Calculated properties

Ca2Sn2TeSeO12 in C2 / r2SCAN meta-GGA / alloy formation enthalpy from the P312 parent compounds CaSnTeO6 and CaSnSeO6: 1.904 meV atom⁻¹